Computed values

- RuRh₂NiAl₄ [P4mm, #99], neutral point defect V_{Al} (next to 6 Al, 4 Rh and 4 Ru), pure-element reservoirs, 32-atom supercell: r²SCAN+SOC (remark: doubtful) defect formation enthalpy ΔHf 4.0 eV
- RhNiCu₂Al₄ [C2, #5], point defect Fe_{Ni}, 1 in every 4 substituted: r2SCAN lattice parameter a 5.885 Å, lattice constant b 11.72 Å, cell length c 2.954 Å, avg. dopant–NN distance (8 neighbors) 2.499 Å, per-atom volume change ΔV/V0 0.227 %